r2SCAN+rVV10 gives BiSBr (Pnma) a mass per unit volume of 6.09 g/cm^3 and a cohesive energy per atom of 2.98 eV per atom. Measurements on BiSBr (Pnma) find a density of 6.83 g/cm³ (298 K, X-ray). r2SCAN+rVV10 predicts that the (001) face of magnesium diiodide (MgI2) (No. 137) has a valence band maximum below the vacuum level of 6.63 eV.